Simulation summary

According to r2SCAN meta-GGA, NiAuO2 [P-4m2] has a density of states within about 0.4 eV of the Fermi level of 0.551 states/eV per atom.